Computed values

| compound | space group | functional | result |
|---|---|---|---|
| potassium calcium lanthanum chloride KCaLaCl6 | P-31c, no. 163 | r2SCAN+rVV10 | electric field gradient Vzz at K 0.43 ×10²¹ V/m²; asymmetry parameter η of the K EFG tensor 0.00; magnitude of CQ(K) 0.628 MHz; K NQR frequency ν_NQR (highest line) 0.314 MHz; electric field gradient Vzz at Ca 0.40 ×10²¹ V/m²; asymmetry parameter η of the Ca EFG tensor 0.00 |
| Ta-Ni-Ir compound Ta2NiIr | P4/mmm, no. 123 | r2SCAN | Fermi-level DOS including spin-orbit effects 0.72 per eV per atom; cohesion energy calculated with SO coupling 6.92 eV atom⁻¹ |